Calculated properties

At the r²SCAN+rVV10 level, a B atom (in B2H5; bonded to 4 H and B) of the adsorbed product of the step O-H* + B2H6 → O-B2H5* + H2 on silanol-terminated SiO<sub>2</sub> (α-cristobalite, (101) face) with 4.9 single ≡Si–OH sites per nm² (surface concentration Γ = 0.61 nm⁻²) (remark: the product may have lower forms) shows a min. B-H bond distance of 1.19 Å, a distance from B to its farthest bonded H neighbor of 1.28 Å, a d_B-B of 1.77 Å and a height z (z = 0 at the top heavy atom of the adsorbate-free surface) of 2.3 Å.